B4 ZnO, Ag_{Zn}–Na_{Zn}, Cs geometry, charge q = 0 by PBEsol at r²SCAN's lattice => mean distance from Na to 4 O neighbours (for the defect's Na) 2.203 Å